Computed values

Experiment gives NbCo2 (Fd-3m) a formation enthalpy of -13.7 kcal/mol, or -0.198 eV/atom (298 K). When C15 NbCo2 (Fd-3m) is calculated with GGA-PBE, the ΔHf is -0.2 eV/atom.